Relaxed structures from a DFT study of Ge on Si's site near the interface of amorphous SiO2 on amorphous InGaZnO4

They can include metastable forms and reference structures, such as a clean host or a free molecule. Learned potentials proposed many of the starting structures, and made any amorphous part.

A periodic cell (Ga40GeIn40O300Si69Zn40), relaxed in HSE06:
490
Lattice="11 11 0 -11 11 0 0 0 26.3236" pbc="T T T"
O -6.187 10.251 0.041
Si -1.665 10.078 0.092
Si 9.315 10.069 0.095
O 7.625 9.946 0.176
O -3.35 9.95 0.196
O 9.749 11.542 0.413
O -1.226 11.55 0.41
O -4.262 12.879 0.404
O 6.728 12.89 0.399
O 1.551 7.5 0.511
O 1.552 18.486 0.532
Zn -2.143 2.158 0.561
Zn 0.433 5.803 0.594
Zn -2.14 13.152 0.584
O -6.348 14.708 0.566
O 4.658 14.746 0.561
Zn 0.413 16.805 0.604
Ga -4.692 11.141 0.736
Ga 6.29 11.152 0.719
O 2.167 13.52 0.73
O 2.132 2.525 0.804
O -8.81 10.481 0.807
O 2.172 10.481 0.822
In -5.598 5.785 0.924
In 5.356 5.778 0.882
O -1.471 6.057 0.978
O -1.499 17.061 0.98
O -4.347 7.446 1.116
O 6.604 7.446 1.098
O -0.981 9.04 1.162
O -1.011 20.033 1.173
In -2.378 7.609 1.867
Ga 0.926 8.707 1.928
In -2.429 18.606 1.855
Ga 0.921 19.689 1.939
Zn 2.981 3.882 2.033
Zn 2.994 14.879 1.988
O -1.936 3.211 2.166
O 1.039 4.742 2.208
In -9.082 11.989 2.225
In 1.913 12.014 2.206
O -1.947 14.216 2.18
O 1.038 15.732 2.199
O -4.946 10.782 2.495
O 6.05 10.771 2.477
O 4.314 5.395 2.667
Zn -6.38 9.382 2.74
Zn 4.617 9.38 2.746
O 4.32 16.395 2.68
O -8.278 8.454 2.85
O 2.717 8.458 2.845
Ga -0.307 3.594 2.87
Ga -0.314 14.6 2.873
O -0.033 7.477 3.095
O 0.751 10.249 3.121
O -0.022 18.466 3.101
O 0.757 21.241 3.116
O -5.006 13.826 3.199
O 5.996 13.823 3.196
O 0.445 1.995 3.329
O 0.439 12.998 3.315
O -7.484 10.924 3.375
O 3.515 10.931 3.364
O 3.122 13.529 3.446
Zn 7.862 13.481 3.446
O -7.871 13.523 3.471
Zn -3.143 13.483 3.465
O -2.834 8.55 3.649
O 8.153 8.542 3.646
Zn 3.657 6.984 3.756
Ga -5.451 15.5 3.796
Ga 5.549 15.493 3.805
Zn 3.665 17.982 3.762
O -3.989 5.597 3.927
Zn 0.787 5.898 3.923
Zn -3.588 10.297 3.87
Zn 7.412 10.297 3.858
O -3.99 16.602 3.93
Zn 0.801 16.889 3.922
In -5.964 12.197 4.035
In 5.038 12.192 4.027
Ga -8.761 9.834 4.171
Ga 2.236 9.848 4.165
O -2.445 11.838 4.248
O 8.552 11.839 4.241
O -5.858 8.206 4.278
O 5.134 8.202 4.279
O -0.65 4.507 4.505
O -0.648 15.511 4.508
In -0.367 0.612 4.66
In -0.364 11.614 4.657
In -1.053 8.163 4.778
In -1.059 19.151 4.769
O 2.416 6.123 4.942
Zn -4.159 7.389 4.851
Zn 6.834 7.388 4.861
O 2.42 17.126 4.949
Ga -8.448 13.187 5.196
Ga 2.555 13.195 5.179
O -4.833 10.882 5.283
O 6.166 10.878 5.273
In -2.594 4.935 5.381
O -9.269 11.543 5.408
O 1.733 11.552 5.4
In -2.595 15.935 5.382
O -6.244 15.566 5.459
O 4.757 15.566 5.465
O -3.707 14.16 5.602
O 7.291 14.163 5.602
O -8.372 9.001 5.723
O 2.625 9.006 5.715
O -0.454 9.835 5.721
O -0.466 20.828 5.708
O -2.413 6.949 5.82
O -2.416 17.948 5.824
O -6.75 12.867 5.922
O 4.249 12.868 5.908
Zn -5.939 9.308 5.992
Zn 5.057 9.308 5.988
O 0.187 7.007 6.102
O 0.184 18.008 6.105
O -0.897 1.853 6.314
Zn -0.135 3.647 6.34
O 1.862 3.551 6.271
Ga 3.148 4.969 6.296
O -0.893 12.855 6.313
Zn -0.132 14.649 6.343
O 1.864 14.553 6.26
Ga 3.149 15.968 6.301
In -3.07 12.253 6.368
In 7.927 12.254 6.362
Ga 1.888 7.522 6.525
Ga 1.886 18.517 6.529
Ga -5.357 14.519 6.749
Ga 5.648 14.522 6.752
O -4.766 7.951 6.976
O 6.233 7.952 6.974
O -1.554 4.785 7.287
In -8.997 10.476 7.266
In 1.997 10.48 7.258
O -1.555 15.785 7.289
O 2.993 6.375 7.453
Ga -0.985 6.621 7.51
O -2.821 10.515 7.462
O 8.177 10.516 7.455
O 2.988 17.37 7.46
Ga -0.988 17.622 7.512
Zn -0.958 9.822 7.6
O -6.755 10.147 7.577
O 4.244 10.149 7.571
O -4.873 12.835 7.615
O 6.123 12.835 7.61
Zn -0.958 20.82 7.59
O -4.413 4.911 7.687
Ga -6.499 11.968 7.663
Ga 4.496 11.971 7.652
O -4.415 15.908 7.684
Ga -3.471 8.853 7.902
Ga 7.529 8.855 7.901
O -7.011 14.886 7.904
O 3.989 14.883 7.905
O 1.583 8.616 8.184
O -8.263 12.257 8.184
O 2.735 12.258 8.176
O 1.581 19.614 8.188
Zn -0.646 1.648 8.347
O -1.781 8.12 8.256
Zn -0.642 12.651 8.347
O -1.783 19.123 8.256
Zn -5.296 6.628 8.403
Zn 5.703 6.627 8.399
O -10.69 10.974 8.449
O 8.479 13.229 8.45
Ga 2.387 3.017 8.461
O 0.313 10.977 8.454
O -2.518 13.229 8.452
Ga 2.388 14.015 8.465
Ga -3.037 4.029 8.607
Ga -3.038 15.029 8.606
O 0.553 3.249 8.746
O 0.555 14.254 8.742
O 0.366 6.157 8.784
O 0.362 17.159 8.788
In 2.293 6.968 9.405
Ga -4.198 12.488 9.408
Ga 6.797 12.49 9.405
In 2.291 17.967 9.41
O -6.649 7.639 9.509
O 4.353 7.641 9.504
O -4.152 9.126 9.607
O 6.848 9.13 9.606
Ga -0.218 4.677 9.662
In -6.25 9.618 9.726
In 4.749 9.621 9.72
O -5.977 11.713 9.684
O 5.019 11.715 9.681
Ga -0.219 15.677 9.664
Zn -6.178 15.085 9.828
Zn 4.821 15.086 9.831
O -2.051 4.89 9.93
O -4.382 14.307 9.934
O 6.616 14.308 9.933
O -2.052 15.887 9.93
Zn 0.918 9.644 9.994
Zn 0.913 20.642 9.994
O -7.887 14.016 10.254
O 3.112 14.014 10.257
O -4.7 6.14 10.435
O -4.697 17.141 10.433
O 3.499 5.558 10.57
O 3.498 16.556 10.575
O -8.147 10.122 10.75
O 2.855 10.123 10.752
O -3.339 11.726 10.839
O 7.657 11.729 10.835
In -2.656 9.698 10.908
In 8.341 9.707 10.908
O -0.697 10.349 10.86
O 10.301 10.352 10.861
In -7.848 12.119 11.008
In 3.155 12.119 11.013
O 1.389 7.993 11.095
O 1.387 18.993 11.098
Ga -3.062 5.838 11.22
Ga -3.062 16.837 11.22
O 0.537 4.97 11.324
Ga -6.215 6.733 11.321
Ga 4.786 6.734 11.318
O 0.537 15.967 11.327
O -1.227 2.501 11.446
O -1.224 13.501 11.446
Zn 2.371 4.284 11.527
Zn 2.371 15.282 11.531
O -2.015 7.269 11.676
O -2.011 18.264 11.681
In -3.251 13.655 11.815
In 7.746 13.654 11.816
Ga -0.408 0.893 11.865
Ga -0.407 11.891 11.863
O 1.29 1.582 11.999
O 1.29 12.58 12.002
O -6.248 8.486 12.066
O 4.754 8.486 12.063
In 0.134 6.905 12.349
O -5.266 13.499 12.36
O 5.731 13.502 12.358
In 0.133 17.902 12.353
Zn -0.429 3.836 12.618
O -3.392 4.63 12.574
Zn -0.425 14.832 12.623
O -3.391 15.63 12.575
In -8.299 8.909 12.733
In 2.702 8.911 12.732
O -3.427 9.485 12.817
O 7.578 9.487 12.819
O 4.58 5.711 13.073
O -7.378 12.137 13.072
O 3.622 12.138 13.078
O 4.578 16.71 13.078
O 2.203 6.858 13.386
O -1.063 11.036 13.427
O 9.939 11.037 13.43
O 2.202 17.856 13.387
O 2.472 4.172 13.458
Zn -2.486 7.899 13.532
Ga -5.241 9.196 13.533
Ga 5.762 9.198 13.527
Si -5.869 12.542 13.549
Si 5.133 12.543 13.549
O 2.471 15.17 13.463
Zn -2.484 18.899 13.533
O -0.756 5.495 13.649
O -0.593 8.377 13.703
O -5.062 11.133 13.675
O 5.942 11.136 13.671
O -0.744 16.489 13.657
O -0.591 19.378 13.706
O -9.622 10.119 13.762
O 1.375 10.117 13.763
Zn -3.083 11.199 13.762
Zn 7.92 11.198 13.781
Si 3.133 5.623 13.895
In -5.027 15.227 13.891
In 5.974 15.229 13.894
Si 3.131 16.622 13.899
In 1.926 2.067 14.001
O -2.757 13.094 14.01
In 1.924 13.063 14.006
O 8.247 13.097 14.013
O -0.122 2.689 14.149
Si -0.157 9.865 14.156
O -0.125 13.681 14.153
Si -0.153 20.866 14.157
O -4.327 7.773 14.415
O 6.672 7.775 14.414
O -6.906 9.218 14.522
O 4.096 9.229 14.513
O -5.87 13.548 14.783
O 5.136 13.548 14.784
Si -1.512 2.547 14.977
Si -1.517 13.541 14.979
Si -1.228 5.452 15.191
Si -1.229 16.446 15.196
O -2.331 6.64 15.42
O -2.331 17.636 15.412
O -1.889 4.023 15.541
O -4.631 5.313 15.522
O 3.434 5.641 15.483
O -1.893 15.018 15.542
O -4.633 16.313 15.518
O 3.429 16.644 15.487
Si -3.977 6.735 15.627
Si -3.976 17.734 15.623
O -0.634 10.012 15.715
O -0.625 21.016 15.717
O -8.878 13.002 15.971
O 2.115 13.001 15.977
O 0.055 5.695 16.123
Si -6.929 9.691 16.086
Si 4.075 9.699 16.078
O 0.044 16.688 16.141
O -1.25 1.546 16.212
O -1.265 12.537 16.214
O -5.609 10.597 16.291
O 5.393 10.608 16.287
O -8.24 10.511 16.517
O 2.763 10.513 16.515
O -3.098 10.774 16.482
O 7.908 10.794 16.454
Si -1.49 11.002 16.657
Si 9.518 11.011 16.652
Si 3.605 5.128 17.013
Si 3.6 16.127 17.016
O -4.327 7.4 17.053
O 6.681 7.396 17.051
O -6.758 8.456 17.096
O 4.253 8.458 17.078
Si -8.518 11.996 17.142
Si 2.482 11.995 17.146
O -6.602 14.746 17.079
O 4.392 14.744 17.074
Si 6.526 11.205 17.242
Si -4.483 11.191 17.257
O -4.685 12.787 17.409
O 6.317 12.799 17.407
O 2.105 4.978 17.627
Si 0.589 5.533 17.623
O 2.102 15.976 17.634
Si 0.584 16.523 17.638
Si -5.72 7.5 17.874
Si 5.285 7.505 17.866
Si -6.035 13.529 17.946
Si 4.962 13.534 17.945
O 4.47 6.123 17.958
O -7.208 12.42 18.013
O 3.795 12.42 18.012
O 4.471 17.115 17.964
O -1.067 10.761 18.185
O 9.927 10.769 18.185
O -9.722 11.919 18.216
O 1.283 11.914 18.227
O 0.561 7.023 18.264
O 0.552 18.008 18.288
O -0.404 4.569 18.47
O -0.396 15.553 18.491
O -4.529 10.538 18.736
O 6.507 10.546 18.718
Si -0.072 0.717 19.043
Si -0.071 11.709 19.046
O -0.903 2.085 19.266
O -5.252 8.08 19.321
O 5.751 8.099 19.308
O -0.904 13.076 19.274
O -5.643 14.088 19.422
O 5.346 14.096 19.422
O 2.596 8.167 19.558
O 2.586 19.118 19.599
Si -0.663 3.598 19.734
Si 1.17 7.411 19.692
Si 1.143 18.395 19.724
Si -0.647 14.582 19.755
Si -5.129 9.602 19.899
Si 5.883 9.624 19.878
O -6.655 9.958 20.325
O 4.355 10.006 20.278
O 3.121 3.974 20.448
O 3.122 15.032 20.447
O 1.409 6.053 20.516
O 0.182 8.401 20.499
O -10.726 11.048 20.462
O 0.26 11.039 20.467
O 0.159 19.414 20.499
O -1.909 4.118 20.649
O 1.333 17.043 20.576
O 0.64 3.561 20.673
O 0.66 14.528 20.689
Si -6.294 14.852 20.666
Si 4.701 14.851 20.675
O -1.881 15.106 20.686
O 5.241 5.376 20.83
Si 3.34 8.877 20.814
Si -7.676 8.832 20.856
O 5.275 16.356 20.88
Si 1.783 4.596 21.067
Si 1.773 15.592 21.099
O -4.272 9.767 21.248
O 6.725 9.788 21.237
Si 0.618 9.733 21.325
Si 0.608 20.739 21.328
O -6.965 7.658 21.732
O 4.078 7.714 21.678
O -8.821 9.596 21.701
O 2.196 9.62 21.679
Si 5.021 6.45 22.014
O -6.009 14.035 22.028
O 4.952 13.999 22.023
Si -5.994 6.413 22.07
Si -2.203 3.983 22.233
Si -2.168 14.967 22.27
O -4.542 6.988 22.43
O 6.498 6.966 22.366
O -3.439 14.025 22.537
O 7.527 14.037 22.499
O 1.907 4.763 22.661
O -0.152 9.802 22.721
O 1.916 15.733 22.694
O -0.171 20.825 22.719
O -2.104 8.045 22.834
Si -4.228 10.367 22.768
Si 6.757 10.363 22.765
O -4.91 11.831 22.844
O -2.091 19.036 22.839
O 6.083 11.829 22.87
O -0.868 3.461 22.969
O -2.488 5.425 22.961
Si -4.873 13.425 22.989
Si 6.108 13.426 22.985
O -0.835 14.438 23.008
O -2.462 16.412 22.995
O -2.645 10.611 23.069
O 8.336 10.597 23.088
Si -3.155 6.891 23.202
Si -3.147 17.881 23.194
O 4.356 5.656 23.282
O 4.362 16.579 23.328
Si -1.556 9.475 23.398
Si 9.437 9.471 23.405
Si 2.905 5.171 23.843
O -4.871 9.379 23.847
O 6.098 9.353 23.815
Si 2.916 16.075 23.896
Si -0.455 3.463 24.536
O -5.207 13.859 24.516
O 5.793 13.884 24.51
O 2.313 6.463 24.632
Si -0.435 14.466 24.579
O 0.684 2.337 24.732
O 2.354 17.352 24.732
O 3.021 3.861 24.788
O -3.415 6.914 24.812
O 0.736 13.388 24.838
O 2.969 14.718 24.791
O -3.444 17.911 24.797
O -1.304 9.42 24.982
O -1.306 20.411 24.989
O -8.145 9.069 25.09
O 2.826 9.132 25.074
O -7.879 11.873 25.06
O 2.993 11.957 25.11
O -0.108 4.933 25.166
O -0.124 15.957 25.176
O -1.883 3.194 25.296
O -1.868 14.191 25.326
Ge 2.287 2.393 25.403
Si 2.248 13.394 25.436
In -2.304 5.276 25.634
In -4.81 8.446 25.631
In 6.163 8.448 25.608
In -2.319 16.277 25.626
Si 2.729 7.62 25.682
Si 2.755 18.567 25.725
Si -7.783 10.458 25.89
Si 3.177 10.517 25.883
O 4.276 7.271 26.149
Si -5.042 14.191 26.088
Si 5.957 14.208 26.084
O -6.696 7.256 26.198
O -4.12 4.548 26.315
O 4.782 10.324 26.316
O -4.139 15.548 26.304
